Simulation summary

According to r²SCAN, the (001) surface of Fe2Co3Ni2 in C2/m (ending in half a plane of Co over Fe) has a scalar surface stress ½ Tr f (positive if tensile) of 1.2 N/m.
According to r²SCAN with HSE06 band edges, In_Al in InAl2P3 in Cc, #9 (Wyckoff position 4a at (0.0, 0.25, 0.5), chemical potentials most favourable to the defect) has a formation energy (charge 0, Fermi level at VBM) of 0.07 eV.
According to r²SCAN+rVV10 with HSE06 band edges, V_Nd in KNdS2 in R-3m, #166 (under the most favorable growth conditions for the defect) (remark: further charges may be stable) has a formation energy (charge +3, Fermi level at VBM) of 1.07 eV, a formation energy (charge +2, Fermi level at VBM) of 1.75 eV, a formation energy (charge +1, Fermi level at VBM) of 2.14 eV, a formation energy (charge 0, Fermi level at VBM) of 3.67 eV, a formation energy (charge -1, Fermi level at VBM) of 4.69 eV and a formation energy (charge -2, Fermi level at VBM) of 5.88 eV.
At the r²SCAN with HSE06 band edges level, Ge_Si in sinoite (Si2ON2) (under the most favorable growth conditions for the defect) shows a formation energy (charge 0, Fermi level at VBM) of 1.48 eV, a formation energy (charge -1, Fermi level at VBM) of 7.29 eV, a formation energy (charge -2, Fermi level at VBM) of 12.02 eV, a formation energy (charge -3, Fermi level at VBM) of 18.88 eV and a formation energy (charge -4, Fermi level at VBM) of 25.68 eV.